formula  space group  theory  electric field gradient Vzz at Ca [×10²¹ V/m²]  asymmetry parameter of the electric field gradient at Ca  abs(CQ) for Ca [MHz]  highest Ca NQR frequency [MHz]  electric field gradient Vzz at Cr [×10²¹ V/m²]  asymmetry parameter of the electric field gradient at Cr
CaCrAl11  C2/m  DFT-r2SCAN  -1.23  0.38  1.21  0.255  1.27  0.37